First-principles data

Sn2ScSbS5 [R3m]; r2SCAN+rVV10; elastic constant C33: 25.75 GPa; elastic constant C44: 10.75 GPa; Poisson's ratio (Hill average): 0.268
Co1 Ge4 Pd1 [#166]; hybrid DFT (HSE06); elastic constant C33: 160.3 GPa; elastic constant C44: 46.30 GPa; Poisson's ratio (Hill average): 0.347; longitudinal speed of sound in a polycrystal: 4.746 km/s; transverse speed of sound in a polycrystal: 2.295 km/s; elastic Debye temperature: 303.8 K
Cl1 Cs1 O6 Pd1 [#149]; DFT (PBEsol); elastic constant C33: 71.18 GPa; elastic constant C44: 11.99 GPa; Poisson's ratio (Hill average): 0.309; longitudinal speed of sound in a polycrystal: 4.649 km/s; transverse speed of sound in a polycrystal: 2.443 km/s; elastic Debye temperature: 328.3 K
Cd1 Mg1 Sr10 [#139]; DFT (r2SCAN); elastic constant C33: 16.10 GPa; elastic constant C44: 10.30 GPa; Poisson's ratio (Hill average): 0.289; longitudinal speed of sound in a polycrystal: 2.844 km/s; transverse speed of sound in a polycrystal: 1.550 km/s; elastic Debye temperature: 140.4 K
Cu2 Mg1 Sc1 [#194]; DFT (r2SCAN); elastic constant C33: 154.3 GPa; elastic constant C44: 30.86 GPa; Poisson's ratio (Hill average): 0.325; longitudinal speed of sound in a polycrystal: 5.188 km/s; transverse speed of sound in a polycrystal: 2.643 km/s; elastic Debye temperature: 345.7 K
Ca2 Ge1 Hg2 Si1 [#187]; DFT (PBEsol); elastic constant C33: 52.73 GPa; elastic constant C44: 30.56 GPa; Poisson's ratio (Hill average): 0.248; longitudinal speed of sound in a polycrystal: 3.711 km/s; transverse speed of sound in a polycrystal: 2.148 km/s; elastic Debye temperature: 249.4 K
Mg1 Mo1 N2 [#194], pressurized to 12 GPa; DFT (r2SCAN); elastic constant C33: 627.4 GPa; elastic constant C44: 219.3 GPa; Poisson's ratio (Hill average): 0.208; longitudinal speed of sound in a polycrystal: 9.693 km/s; transverse speed of sound in a polycrystal: 5.886 km/s; elastic Debye temperature: 922.1 K
Ba1 Ir1 Zn3 [#107]; DFT (PBEsol); elastic constant C33: 75.88 GPa; elastic constant C44: 23.06 GPa; Drude plasma energy (mean over directions): 3.660 eV; Drude plasma energy (in the basal plane): 3.908 eV; Drude plasma energy (along c): 3.103 eV; resistivity times mean free path, ρλ (mean over directions): 17.65 10⁻¹⁶ Ω m²
Cs1 F6 Ga1 Zn1 [#149]; DFT (PBEsol); elastic constant C33: 44.46 GPa; elastic constant C44: 11.87 GPa; Poisson's ratio (Hill average): 0.330; longitudinal speed of sound in a polycrystal: 3.725 km/s; transverse speed of sound in a polycrystal: 1.877 km/s; elastic Debye temperature: 241.4 K
PbGe2Si5 [P3m1]; hybrid DFT (HSE06); elastic constant C33: 159.4 GPa; elastic constant C44: 38.16 GPa; Poisson's ratio (Hill average): 0.260; longitudinal speed of sound in a polycrystal: 5.444 km/s; transverse speed of sound in a polycrystal: 3.099 km/s; elastic Debye temperature: 361.9 K
Zr3WIn2C2 [P3m1]; DFT (PBEsol); elastic constant C33: 256.1 GPa; elastic constant C44: 94.63 GPa; Poisson's ratio (Hill average): 0.236; longitudinal speed of sound in a polycrystal: 5.570 km/s; transverse speed of sound in a polycrystal: 3.272 km/s; elastic Debye temperature: 421.5 K
GaAlTe2 [P-6m2]; DFT-LDA; elastic constant C33: 29.98 GPa; elastic constant C44: 10.69 GPa; Poisson's ratio (Hill average): 0.238
Fe1 Nb2 [#164]; DFT (PBEsol); elastic constant C33: 293.7 GPa; elastic constant C44: 94.04 GPa; Poisson's ratio (Hill average): 0.342; longitudinal speed of sound in a polycrystal: 5.934 km/s; transverse speed of sound in a polycrystal: 2.905 km/s; elastic Debye temperature: 394.6 K
Ag1 Hf1 Zr4 [#123]; hybrid DFT (HSE06); elastic constant C33: 134.1 GPa; elastic constant C44: 68.41 GPa; Poisson's ratio (Hill average): 0.293; longitudinal speed of sound in a polycrystal: 4.441 km/s; transverse speed of sound in a polycrystal: 2.401 km/s; elastic Debye temperature: 283.7 K
MgNi2Zn3 [P6/mmm]; DFT (PBEsol); elastic constant C33: 247.0 GPa; elastic constant C44: 57.34 GPa; Poisson's ratio (Hill average): 0.292; longitudinal speed of sound in a polycrystal: 5.314 km/s; transverse speed of sound in a polycrystal: 2.878 km/s; elastic Debye temperature: 397.0 K
Pd1 V2 [#129]; DFT (PBEsol); elastic constant C33: 254.0 GPa; elastic constant C44: 50.34 GPa; Poisson's ratio (Hill average): 0.372; longitudinal speed of sound in a polycrystal: 5.684 km/s; transverse speed of sound in a polycrystal: 2.567 km/s; elastic Debye temperature: 361.9 K
Hf1 Ti1 Zn1 [#129]; hybrid DFT (HSE06); elastic constant C33: 159.5 GPa; elastic constant C44: 118.8 GPa; Poisson's ratio (Hill average): 0.254; longitudinal speed of sound in a polycrystal: 4.777 km/s; transverse speed of sound in a polycrystal: 2.745 km/s; elastic Debye temperature: 345.9 K
ZrTi3Ag4 [P4mm]; DFT (PBEsol); elastic constant C33: 160.2 GPa; elastic constant C44: 86.04 GPa; Poisson's ratio (Hill average): 0.317; longitudinal speed of sound in a polycrystal: 4.989 km/s; transverse speed of sound in a polycrystal: 2.581 km/s; elastic Debye temperature: 333.4 K
Cd1 Ge1 Na2 S4 [#82]; DFT (PBEsol); elastic constant C33: 26.73 GPa; elastic constant C44: 16.68 GPa; Poisson's ratio (Hill average): 0.370; longitudinal speed of sound in a polycrystal: 3.721 km/s; transverse speed of sound in a polycrystal: 1.688 km/s; elastic Debye temperature: 195.1 K
PdNiSi4 [R-3m]; DFT (PBEsol); elastic constant C33: 202.3 GPa; elastic constant C44: 25.99 GPa; Drude plasma energy (mean over directions): 5.531 eV; Drude plasma energy (in the basal plane): 5.622 eV; Drude plasma energy (along c): 5.343 eV; resistivity times mean free path, ρλ (mean over directions): 12.16 10⁻¹⁶ Ω m²
Rh1 Sn1 Sr1 [#129]; DFT (PBEsol); elastic constant C33: 68.23 GPa; elastic constant C44: 23.42 GPa; Poisson's ratio (Hill average): 0.270; longitudinal speed of sound in a polycrystal: 3.637 km/s; transverse speed of sound in a polycrystal: 2.041 km/s; elastic Debye temperature: 231.3 K
C2 In1 S1 Ti4 [#187]; DFT (PBEsol); elastic constant C33: 303.0 GPa; elastic constant C44: 119.8 GPa; Poisson's ratio (Hill average): 0.196; longitudinal speed of sound in a polycrystal: 7.568 km/s; transverse speed of sound in a polycrystal: 4.652 km/s; elastic Debye temperature: 643.7 K
InGa3Sb2As2 [R3m]; DFT (PBEsol); elastic constant C33: 112.5 GPa; elastic constant C44: 27.45 GPa; Poisson's ratio (Hill average): 0.265; Vickers hardness (empirical estimate): 4.684 GPa; longitudinal speed of sound in a polycrystal: 4.195 km/s; transverse speed of sound in a polycrystal: 2.371 km/s
Al1 In3 N3 Sb1 [#156]; HISS; elastic constant C33: 185.7 GPa; elastic constant C44: 37.74 GPa; Poisson's ratio (Hill average): 0.337; longitudinal speed of sound in a polycrystal: 5.152 km/s; transverse speed of sound in a polycrystal: 2.552 km/s; elastic Debye temperature: 327.0 K
Nb3Mo2 [I4/mmm]; DFT (PBEsol); elastic constant C33: 378.4 GPa; elastic constant C44: 56.19 GPa; Drude plasma energy (mean over directions): 7.604 eV; Drude plasma energy (in the basal plane): 7.975 eV; Drude plasma energy (along c): 6.801 eV; resistivity times mean free path, ρλ (mean over directions): 6.684 10⁻¹⁶ Ω m²
Cu2 Ga2 Mg1 Ti1 [#164]; DFT (PBEsol); elastic constant C33: 129.7 GPa; elastic constant C44: 40.48 GPa; Drude plasma energy (mean over directions): 4.662 eV; Drude plasma energy (in the basal plane): 4.551 eV; Drude plasma energy (along c): 4.877 eV; resistivity times mean free path, ρλ (mean over directions): 13.83 10⁻¹⁶ Ω m²
BaNbCuAs2 [I-4m2]; DFT (PBEsol); elastic constant C33: 91.95 GPa; elastic constant C44: 32.16 GPa; Drude plasma energy (mean over directions): 2.791 eV; Drude plasma energy (in the basal plane): 3.157 eV; Drude plasma energy (along c): 1.856 eV; resistivity times mean free path, ρλ (mean over directions): 18.21 10⁻¹⁶ Ω m²
Ir1 Ta1 V2 [#131]; DFT (PBEsol); elastic constant C33: 474.4 GPa; elastic constant C44: 99.05 GPa; Poisson's ratio (Hill average): 0.289; longitudinal speed of sound in a polycrystal: 5.572 km/s; transverse speed of sound in a polycrystal: 3.035 km/s; elastic Debye temperature: 412.9 K
Al2 Ca1 Ni3 [#191]; DFT (PBEsol); elastic constant C33: 247.3 GPa; elastic constant C44: 74.66 GPa; Drude plasma energy (mean over directions): 4.847 eV; Drude plasma energy (in the basal plane): 2.627 eV; Drude plasma energy (along c): 7.528 eV; resistivity times mean free path, ρλ (mean over directions): 14.48 10⁻¹⁶ Ω m²
C1 Si5 Sn2 [#111]; hybrid DFT (HSE06); elastic constant C33: 155.5 GPa; elastic constant C44: 68.78 GPa; Poisson's ratio (Hill average): 0.258; Vickers hardness (empirical estimate): 7.996 GPa; longitudinal speed of sound in a polycrystal: 6.353 km/s; transverse speed of sound in a polycrystal: 3.627 km/s
Ac1 B1 Li2 Se4 [#121]; DFT (PBEsol); elastic constant C33: 77.41 GPa; elastic constant C44: 28.09 GPa; highest zone-centre vibration of the computed cell: 558.6 cm⁻¹; Poisson's ratio (Hill average): 0.278; longitudinal speed of sound in a polycrystal: 4.119 km/s; transverse speed of sound in a polycrystal: 2.286 km/s
Al4 Ba2 Ga3 In1 La2 [#107]; DFT (r2SCAN); elastic constant C33: 36.73 GPa; elastic constant C44: 19.91 GPa; Poisson's ratio (Hill average): 0.212; longitudinal speed of sound in a polycrystal: 3.503 km/s; transverse speed of sound in a polycrystal: 2.118 km/s; elastic Debye temperature: 231.2 K